Simulation summary

crystal; symmetry; system; functional; remark; isotropic ⁶⁹Ga hyperfine coupling a [MHz]; axial ⁶⁹Ga hyperfine coupling b (A∥ = a + 2b) [MHz]
zinc-blende GaAs; F-43m; interstitial Ir, charge +2, spin 1/2, about Cs symmetry, nucleus: Ga with 1 Ir at 2.43 Å, 3 As at 2.66 to 2.74 Å and 3 Ga at 2.67 to 2.70 Å, part of the defect, 2.43 Å from the atom with the most spin; PBEsol on HSE06 geometries; the isotropic part lacks core polarization; -20.2; 1.91
beta-Ga2O3; C2/m; Ca on Ga's site next to Ge on Ga's site, charge +1, spin 1/2, on the Ga site with 4 O at a mean 1.84 Å and the Ga site with 6 O at a mean 2.00 Å, about C1 symmetry, nucleus: Ga with 6 O at 1.94 to 2.09 Å, 4.4 Å from the atom with the most spin; HSE; the isotropic part lacks core polarization; -8.03; 0.70
wurtzite GaN; P63mc; Li on Ga's site next to S on N's site, charge 0, spin 1/2, about Cs symmetry, nucleus: Ga with 4 N at 1.92 to 1.97 Å, 1.97 Å from the atom with the most spin; HSE; the isotropic part lacks core polarization; -94.3; 3.34
zincblende GaP; -; H–Si complex (Hᵢ–Si_Ga), charge +1, spin 1/2, about C3v symmetry, nucleus: Ga with 4 P at 2.34 to 2.37 Å, 6.49 Å from the atom with the most spin, mean of 3 alike; DD-PBE0 on HSE06 geometries; "this charge is never the stable one; the isotropic part lacks core polarization"; 50.2; 3.07